Calculated properties

| formula | space group | functional | magnetization M [μ_B/atom] |
|---|---|---|---|
| FeSbS | P21/c | r2SCAN | 0.00 |
| Sc31WAg32 | Im-3m | r2SCAN | 0.00 |
| Zn3Mn2Ta4O16 | P1 | r2SCAN | 0.00 |
| TlBiTe2 | R-3m | HSE06+D3 | 0.00 |